Calculated properties

With SCAN, we obtain for ordered CdSe0.75Te0.25 (space group Cm) (+2.25% shear strain between [010] and [100]) a computed Eg (direct) of 0.673 eV.
With PBE, we obtain for ClCu3S3Te (space group R3m) (+0.8% biaxial strain in the (0001) plane) a strain along the (0001) plane normal of -0.552 %.